{"formula": "Zn4Ag4Ge", "sg": "I4/mmm", "xc": "MACE-MPA-0 (machine-learned potential)", "cell volume per atom [Å³/atom]": 16.5}